Computed values

At the r2SCAN meta-GGA level, C solute diffusion along the fcc-Ir Σ7 (321)/[-111] symmetric tilt GB (remark: this method missed its lab check) shows an energy of the substitutional C above the most stable state of C there of 0.83 eV and an energy of the interstitial C above the most stable state of C there of 0.00 eV.
At the r2SCAN meta-GGA level, an O atom (bonded to 1 In and 2 Ga; 3.16 Å from the defect) at an O vacancy holding one H (charge +1; as H on metal; the missing O was bonded to 1 In, 2 Ga and 1 Zn; nearest metals Ga at 2.0 Å, Zn at 2.1 Å, In at 2.3 Å, Ga at 2.4 Å and Ga at 3.4 Å) in amorphous In-Ga-Zn-O (In:Ga:Zn = 2:3:1) (remark: not checked against measurements; a learned potential made the glass; includes a lasting rearrangement of the glass; without the cell's charged background, about 0.2 eV higher per unit of positive charge; with the core hole its sign may differ) shows an initial-state O 1s binding-energy shift (relative to its element's mean in the defect-free film) of -0.19 eV and an initial-state O 1s binding-energy shift (relative to the same atom without the defect) of -0.12 eV.
At the r2SCAN meta-GGA level, He migration by the interstitial mechanism in WC in P-6m2 (at the highest saddle for diffusion in three dimensions, He next to 1 C and 2 W, host C displaced off the lattice sites) (remark: rough, from a coarse k-mesh) shows a relaxation volume of 6.4 Å³.
At the HSE06 hybrid DFT level, an Ir substitutional on Ge in tetragonal GeO2 (charge +1, spin 1, about D2h symmetry, nucleus: O with 3 Ge at 1.88 to 1.92 Å, 3.46 Å from the atom with the most spin, mean of 4 alike) shows an isotropic ¹⁷O hyperfine coupling a of -1.85 MHz, an axial ¹⁷O hyperfine coupling b (A∥ = a + 2b) of -0.48 MHz, a quadrupole coupling eQVzz/h of ¹⁷O of 8.07 MHz, a field-gradient asymmetry η of 0.07, a net spin on the atom (in its Voronoi cell) of 0.004 electrons and a net p spin on the atom (in its PAW sphere) of 0.004 electrons.
At the DD-PBE0 on HSE06 geometries level, the complex formed by an Al substitutional on Ga and a Mg substitutional on Ga in alpha-GaN (charge 0, spin 1/2, about C1 symmetry, nucleus: Mg with 4 N at 2.04 to 2.05 Å, part of the defect, 2.05 Å from the atom with the most spin) (remark: may not be the lowest state of this charge; not fully relaxed; the cell is far too small for this state; the isotropic part lacks core polarization) shows an isotropic ²⁵Mg hyperfine coupling a of 1.75 MHz and an axial ²⁵Mg hyperfine coupling b (A∥ = a + 2b) of -0.17 MHz.
At the HSE06-D3(BJ)//r2SCAN+rVV10 level, the reaction O-AlMe2* + iPrOH → O-AlMe(OiPr)* + CH4 (co-reactant's ligand exchange; following O-H* + AlMe3 → O-AlMe2* + CH4; the grafted Al is bonded to one O and one OH of the surface) on (101) face of α-cristobalite (SiO2) bearing 4.9 single silanols (≡Si–OH) per square nanometre (computational cell spanning 1.63 nm^2) (remark: not checked against measurements) shows an adsorption energy before reaction (negative if bound) of -1.10 eV, a reaction energy (from the separated reactants to the separated products) of -1.07 eV, a reaction energy (from the separated reactants to the separated products, at the best site found) of -1.94 eV, a reaction energy (from the separated reactants to the adsorbed products, before desorption) of -1.34 eV and a desorption energy of the gaseous product of 0.27 eV.
According to r2SCAN meta-GGA, an O atom (bonded to 4 In; 3.23 Å from the defect) at an O vacancy (charge +2; the missing O was bonded to 3 In and 1 Ga; nearest metals Ga at 2.0 Å, In at 2.3 Å, In at 2.4 Å, In at 2.9 Å and In at 3.5 Å) in amorphous In-Ga-Zn-O (In:Ga:Zn = 10:1:1) (remark: not checked against measurements; a learned potential made the glass; includes a lasting rearrangement of the glass; without the cell's charged background, about 0.2 eV higher per unit of positive charge; with the core hole its sign may differ) has an initial-state O 1s binding-energy shift (relative to its element's mean in the defect-free film) of 0.23 eV and an initial-state O 1s binding-energy shift (relative to the same atom without the defect) of -0.08 eV.
According to r2SCAN on HSE06 geometries, the complex formed by a C substitutional on O and a La substitutional on Hf in monoclinic HfO2 (charge 0, spin 1/2, on the O site with 4 Hf at a mean 2.20 Å, about C1 symmetry, nucleus: Hf with 6 O at 2.00 to 2.35 Å and 1 C at 2.13 Å, 2.13 Å from the atom with the most spin) (remark: the isotropic part lacks core polarization) has an isotropic ¹⁷⁷Hf hyperfine coupling a of -18.5 MHz and an axial ¹⁷⁷Hf hyperfine coupling b (A∥ = a + 2b) of 1.03 MHz.
According to RPBE//r2SCAN+rVV10, the reaction GaCH3(g) → GaCH3* (adsorption of a growth species) on clean InAs (110) (1.57 nm² simulation cell) (remark: not checked against measurements) has an adsorption energy (negative if bound) of -1.01 eV.
At the rev-vdW-DF2 level, an ordered monolayer of the carboxylic acid C7HF5O2 (R-COOH → RCOO* + ½ H2, R = pentafluorophenyl) on bare (111)-oriented rhodium surface (areal density 3.22 nm⁻², 2-molecule supercell) (remark: this kind of calculation missed its lab check; such changes were mostly too negative) shows a change in work function on coating of -0.01 eV.
At the DD-PBE0 on HSE06 geometries level, the complex formed by a P substitutional on Si and a H interstitial defect in HfSiO4 in #141 (q = -1, S = 1/2, approximately C1 symmetry) (remark: this charge is never the stable one) shows a net spin on all the H atoms of 0.09 electrons, a net spin on all the Hf atoms of 0.06 electrons, a net spin on all the O atoms of 0.38 electrons, a net spin on all the P atoms of 0.44 electrons and a net spin on all the Si atoms of 0.03 electrons.
At the DD-r2SCAN level, the complex formed by a Se-site vacancy and a H interstitial defect in zinc-blende ZnSe (ground-state structure at each charge state q) (remark: not checked against measurements) shows a relaxation volume (charge +1, Fermi level at the valence band top) of 1.0 Å³, a relaxation volume (charge +1, Fermi level at the conduction band bottom) of 12.2 Å³, a slope of the formation energy with tensile biaxial strain in the (001) plane (charge +1, Fermi level at the valence band top, minimum over orientations) of -25 meV/%, a slope of the formation energy with tensile biaxial strain in the (001) plane (charge +1, Fermi level at the valence band top, maximum over orientations) of 40 meV/%, a slope of the formation energy with tensile strain under uniaxial stress along [110] (charge +1, Fermi level at the valence band top, minimum over orientations) of -16 meV/% and a slope of the formation energy with tensile strain under uniaxial stress along [110] (charge +1, Fermi level at the valence band top, maximum over orientations) of 56 meV/%.
At the RPBE level, YPt2Si2 in #139 (remark: not checked against measurements; the lattice has imaginary phonons at 295 K in one or more functionals) shows a ballistic conductance per area (across the (001) plane) of 0.726 ×10¹⁵ S/m², a ballistic conductance per area (across the (100) plane) of 0.603 ×10¹⁵ S/m², a ballistic conductance per area (across the (110) plane) of 0.593 ×10¹⁵ S/m², a ballistic conductance per area (across the (101) plane) of 0.640 ×10¹⁵ S/m², a ballistic conductance per area (across the (111) plane) of 0.614 ×10¹⁵ S/m² and a ballistic conductance per area (mean over all planes) of 0.658 ×10¹⁵ S/m².
At the DFT-LDA level, monoclinic P21/c ZrO2 co-doped with Sr (6.25%) and Nb (12.5%) on the cation sublattice (zero external stress, random alloy modelled by one Zr26Nb4Sr2O64 SQS) (remark: not checked against measurements) shows a shortest edge of the pseudocubic cell of 5.098 Å, a middle edge of the pseudocubic cell of 5.193 Å and a longest edge of the pseudocubic cell of 5.228 Å.
According to r2SCAN meta-GGA, an Au substitutional on Si in zinc-blende SiGe in #216 (alloy with ordered site occupancy, spin-only moment 1 μ_B at charge state 0, 0 μ_B at charge state -1) (remark: the spin is unsure; such values missed their lab check) has a relaxation energy (charge 0, from the geometry of charge -1) of 0.05 eV, a Huang Rhys factor (charge 0, from the geometry of charge -1) of 4.4, an effective phonon energy (charge 0, along the 0/-1 configuration coordinate) of 11 meV, a relaxation energy (charge -1, from the geometry of charge 0) of 0.07 eV, a Huang Rhys factor (charge -1, from the geometry of charge 0) of 4.9 and an effective phonon energy (charge -1, along the 0/-1 configuration coordinate) of 14 meV.
According to LC-ωPBE-D3(BJ)/SMD//B3LYP-D4, the aqueous oxidation of the Ge-H bond of Ge(GeH3)3-H (a cluster model of germanium) by H2O2 with F⁻ (extra explicit H2O: 3, etchant: 1 M and preassociated, oxidation: single-step) (remark: this method missed its lab check; the change with temperature is unreliable; B3LYP-D4 and ωB97M-V disagree, so the saddle may be misplaced; ωB97M-V's barriers for Ge and SiGe are far above those from measured etch rates) has a log10 of the Eyring rate per bond in s⁻¹ (80 °C, 1 mol/L of preassociated etchant) of -14.9.
According to r2SCAN meta-GGA, Ag interstitial in a-HfSiO4 (net charge -1, mean of per-cell minimum-energy sites) (remark: a learned potential made the glass) has a Bader charge of Ag of -0.18 e and a net spin moment of 0.0 μB.
According to r2SCAN meta-GGA, N on Se's site next to O on Se's site in 2H-WSe2 in P63/mmc (2H polytype, at the measured lattice, charge -1, C3v symmetry, local vibrational mode: the 3rd highest of 5, shared by the defect's N and O) has a share of the mode's kinetic energy (on the defect's O) of 0.56, a share of the mode's kinetic energy (on the defect's N) of 0.36, a share of the mode's kinetic energy (on a W 2.02 Å from the defect's N, the highest in share of 3 such) of 0.03, a share of the mode's kinetic energy (on a W 2.02 Å from the defect's N, the 2nd highest in share of 3 such) of 0.03, a share of the mode's kinetic energy (on a W 2.02 Å from the defect's N, the 3rd highest in share of 3 such) of 0.03 and an angle of the motion from the c axis (for the defect's O) of 0 degrees.
According to PBEsol ΔSCF on r2SCAN+rVV10 geometries, a surface Cu atom (bonded to 12 Cu, and to N of the adsorbate; 1.7 Å below the adsorbate-free surface's top heavy atom) beside adsorbed atomic N on bare Cu(100) (coverage 0.99 per nm²) has a core-level Cu 2p3/2 binding energy (from the Fermi level, calibrated to one measured line) of 932.71 eV and a core-level Cu 2p3/2 binding-energy shift (relative to the substrate's own line) of -0.10 eV.
At the r2SCAN meta-GGA level, an O atom (bonded to 3 In and 1 Ga; to 2 In and 1 Ga without the defect; 2.41 Å from the defect) at an O vacancy (charge +2; the missing O was bonded to 2 In and 2 Ga; nearest metals In at 1.8 Å, Ga at 2.1 Å, In at 2.2 Å, Ga at 2.6 Å and Ga at 3.4 Å) in amorphous InGaO_x (In/Ga = 2/1) (remark: not checked against measurements; a learned potential made the glass; includes a lasting rearrangement of the glass; without the cell's charged background, about 0.2 eV higher per unit of positive charge; with the core hole its sign may differ) shows an initial-state O 1s binding-energy shift (relative to its element's mean in the defect-free film) of 0.16 eV and an initial-state O 1s binding-energy shift (relative to the same atom without the defect) of 0.36 eV.
According to r2SCAN meta-GGA, an O atom (bonded to 1 In, 1 Ga and 2 Zn; 3.19 Å from the defect) at interstitial H (charge -1; as H on metal; nearest metals Zn at 1.7 Å, Zn at 1.8 Å, Zn at 1.9 Å, Zn at 2.4 Å and Ga at 3.1 Å) in amorphous In-Ga-Zn-O (In:Ga:Zn = 1:3:6) (remark: not checked against measurements; a learned potential made the glass; usually not the lowest form at this charge; includes a lasting rearrangement of the glass; without the cell's charged background, about 0.2 eV higher per unit of positive charge; with the core hole its sign may differ) has an initial-state O 1s binding-energy shift (relative to its element's mean in the defect-free film) of 0.49 eV and an initial-state O 1s binding-energy shift (relative to the same atom without the defect) of -0.08 eV.
At the HSE06 hybrid DFT level, the complex formed by a Ti substitutional on Al and a Zr substitutional on Al in w-AlN (charge 0, spin 1, about Cs symmetry, nucleus: Zr with 5 N at 2.03 to 2.70 Å, part of the defect, 2.81 Å from the atom with the most spin) (remark: not checked against measurements; the ground state is unsure; the sign means little, as η is near 1) shows a quadrupole coupling eQVzz/h of ⁹¹Zr of 32.5 MHz and a field-gradient asymmetry η of 0.99.
According to r2SCAN with HSE06 band edges + a polaron self-interaction correction, a Na substitutional on Be in wurtzite BeO (remark: the host's gap may be too narrow; this method missed its lab check) has a transition level above valence band (0/-1) of 2.21 eV and a transition level below conduction band (0/-1) of 7.35 eV.
At the RPBE + harmonic transition-state theory on rescaled r2SCAN geometries and vibrations level, Cl migration by the interstitial mechanism in TiSi2 in Cmcm (on the way Cl takes a site of Si and pushes that atom out, in the fastest direction, along [001]) (remark: not checked against measurements; one hop wasn't confirmed by a DFT saddle, so a barrier may be higher; most of the impurity would be trapped at vacancies, so a measured diffusivity would be lower; reaching this path from the most stable site may cost more) shows a log10 of the diffusivity in m²/s (100 °C) of -16.8, a log10 of the diffusivity in m²/s (400 °C) of -11.9, a log10 of the diffusivity in m²/s (800 °C) of -9.6, an activation energy of diffusion (Arrhenius slope at 400 °C) of 0.82 eV and a log10 of the diffusion prefactor D0 in m²/s (400 °C) of -5.8.